Calculated properties

We ran GGA-PBE on the (10-10) LiSrPt surface (space group P63/mmc) and found that its surface energy is 0.64 J/m².

We ran r2SCAN+rVV10 on the (110) surface of Pa3SnB (space group Pm-3m) and found that its surface energy is 1.79 J/m².

We ran r2SCAN+rVV10 on the (130) surface of Li2BaI4 (space group Cccm) and found that its surface energy is 0.25 J/m².

When the (151) Nb3B3C surface (space group Cmcm) is calculated with r²SCAN, the surface energy is 2.63 J/m².

When the (0001) surface of Ag2Cd3Cl8 (space group R-3m) (another cut) is calculated with r2SCAN+rVV10, the surface energy is 0.12 J/m².

When the (0001) BiAlO3 surface (space group R-3) is calculated with r2SCAN+D4, the surface energy is 0.13 J/m².

When the (110) LaRh surface (space group Pm-3m) is calculated with GGA-PBE, the surface energy is 0.73 J/m².

We ran GGA-PBE on the (100) alpha-tin surface and found that its surface energy is 0.49 J/m². Experimentally, Sn (I41/amd) has a mean surface energy of 0.685 J/m² (in Sn vapour, wire stretching).